Calculated properties

compound, system, method, remark, Bader charge of Zr (ground state) [e], "Bader charge of Zr (with the core hole, counting its charge) [e]"
"ZrO2(001) (monoclinic, hydroxylated, bridging OH at 7.5 nm⁻²)", "surface Zr atom (bonded to 6 O, and to O of the adsorbate; 1.1 Å below the adsorbate-free surface's top heavy atom) beside reacted acetylacetone (enol) (split into C5H7O2 (on Zr) and H (on O)), adsorbate coverage of 0.93 per nm²", r²SCAN on r²SCAN+rVV10 geometries, other products may be lower, 2.70, 2.74